Computed values

intermetallic Sc₄PtNi₂Ga (R-3m)
functional: HSE06
average DOS within approximately ±0.2 eV of the Fermi level: 0.494 states/eV per atom

intermetallic AlCrRh₄Ga₂ (P4/mmm)
functional: r2SCAN+rVV10
V/N: 13.4 Å^3/atom

Cd₃PbS₃Se (Amm2)
functional: TASK
calculated minimum direct band gap: 2.806 eV

titanium aluminum nitride (TiAlN₂) (Pmma)
functional: HSE06
average DOS within approximately ±0.4 eV of the Fermi level: 0.262 states/eV per atom

GeCl₂F₃I (Cmce)
functional: HSE06+D3
remark: doubtful: it relaxed to a cell whose proportions differ from the given one's by over 8%
calculated minimum direct band gap: 3.571 eV
hole effective mass mh* harmonically averaged over directions: 1.634 mₑ

titanium molybdenum nickel silicide (TiMoNiSi₃) (Amm2)
functional: MACE-MPA-0 (machine-learned potential)
minimum optical phonon frequency ω_min at the Γ point (imaginary modes negative): 113.1 cm^-1

nickel platinum germanide (NiPt₂Ge₂) (P4/mbm), at 5 GPa
functional: LAK
average DOS within approximately ±0.2 eV of the Fermi level: 0.196 states/eV per atom

ordered In₀.₂₅Al₀.₇₅N (R3m)
functional: PBEsol
V/N: 11.7 Å^3/atom

lanthanum indium telluride (La₂InTe) (Imma)
functional: r2SCAN
remark: doubtful: it includes the strain energy of another functional's geometry
configurational energy (R-3m ordering taken as zero): 6.463 meV per atom

Sn₄Ge₄SeSTe₆ (Pm), +1% biaxial strain in the (001) plane
functional: HSE06
calculated band gap: 0.67 eV

ilmenite-type ZnSnO3 (R-3), +2.25% shear strain between [11-20] and [0001]
functional: r2SCAN
photon energy at which the absorption coefficient reaches 10 μm⁻¹: 3.790 eV
power reflection coefficient at 589 nm: 12.74 %
589 nm refractive index: 2.110
extinction coefficient at 589 nm: 0.001
193 nm refractive index: 2.145
extinction coefficient at 193 nm: 0.687

lithium calcium magnesium iodide (Li₂CaMgI₆) (R3)
functional: HSE06
remark: doubtful
me*: 0.37 mₑ

intermetallic Sr₃Ir₇Cu₂ (R-3m), at 2.5 GPa
functional: mBEEF
calculated band gap: 0.00 eV

SrGeN₂O₈ (C2/m)
functional: PBEsol
remark: doubtful
hole effective mass mh* harmonically averaged over directions: 2.036 mₑ

SbGaO₃ (Pnma)
functional: vdW-DF-cx
calculated band gap: 2.02 eV

CdGeP2 (P-4m2)
functional: r2SCAN
E_form: -0.08 eV atom⁻¹
experiment: CdGeP2 (I-42d): formation enthalpy -0.252 eV/atom

Rb₂Cd₂SbBi (P4mm)
functional: PET-MAD-S 1.6 (machine-learned potential)
E_form: -0.49 eV atom⁻¹

2H-WTe2 (P63/mmc), at 1 GPa
functional: rev-vdW-DF2
me*: 0.40 mₑ

intermetallic Ti₅W₄Ir (P4/mmm)
functional: r2SCAN-L
average DOS within approximately ±0.2 eV of the Fermi level: 1.275 states/eV per atom

strontium lanthanum oxide (SrLaO₄) (C2/m), C2/m order with 64% unlike pairs
functional: N12
remark: doubtful: it includes the strain energy of another functional's geometry
E_form: -2.28 eV atom⁻¹

SrCuF4 (Cmcm)
functional: r2SCAN
calculated band gap: 0.00 eV

strontium hafnium nickel oxide (Sr₂HfNiO₆) (P4/mmm), P4/mmm order with 33% unlike pairs
functional: MGGAC
remark: doubtful
total magnetic moment per atom: 0.00 Bohr magnetons per atom

intermetallic NbV₄Pd₅ (P4/mmm)
functional: PET-OMat-S (machine-learned potential)
elastic constant C44: 110.9 GPa
νH: 0.292
longitudinal wave velocity of the polycrystalline aggregate: 5.694 km s⁻¹
polycrystalline transverse sound velocity: 3.086 km s⁻¹
θD from elastic constants: 418.9 K

discandium carbide (P-3m1), -1.5% biaxial strain in the (0001) plane
functional: HSEsol
calculated band gap: 0.00 eV